Simulation summary

r²SCAN run on TiTaCrCo [F-43m] finished: Re εr at 633 nm wavelength = 5.9, imaginary relative permittivity (2nk) at 633 nm = 29